Computed values

- Si(100)(2×1) saturated with one NH₂/H pair per dimer (all NH₂ on one side of the row), reaction Si-H* + Ru(tmm)(CO)3 → Si-Ru(CO)3(tmm·H)* (Ru(tmm)(CO)3 = tricarbonyl(trimethylenemethane)ruthenium), 1.18 nm² slab cell, gas phase at 10 Pa: transition-state theory on rev-vdW-DF2//r²SCAN+rVV10 (remark: this method missed its lab check on sticking probabilities; from a constrained structure, not a true saddle; the product can fall back, so it assumes a further step that takes 1 s; with estimated vibrations) log10 of the net rate per site in s⁻¹, ignoring competing reactions (150 °C) -16.0, log10 of the net rate per site in s⁻¹, ignoring competing reactions (250 °C) -13.2, log10 of the net rate per site in s⁻¹, ignoring competing reactions (350 °C) -11.4, log10 of the net rate per site in s⁻¹, ignoring competing reactions (450 °C) -11.4
- (-111) facet of monoclinic HfO₂ bearing 2.3 terminal and 2.3 bridging hydroxyl (OH) groups per square nanometer, reaction O-[C3H9Si]* + Ru(EtCp)2 → O-Ru(EtCp)* + [C3H9Si]EtCp (Ru(EtCp)2 = bis(ethylcyclopentadienyl)ruthenium) at a full inhibitor layer of (dimethylamino)trimethylsilane (bound by SiMe3(NMe2) + H* → SiC3H9* + C2H7N; 3.1 per nm²), 1.31 nm² slab cell, gas phase at 10 Pa: transition-state theory on optB88-vdW//r²SCAN+rVV10 (remark: not checked against measurements; crowded by its periodic images; from a constrained structure, not a true saddle; the final products' energy is unknown; with estimated vibrations) log10 of the net rate per site in s⁻¹, ignoring competing reactions (150 °C) -62.4, log10 of the net rate per site in s⁻¹, ignoring competing reactions (250 °C) -50.7, log10 of the net rate per site in s⁻¹, ignoring competing reactions (350 °C) -42.8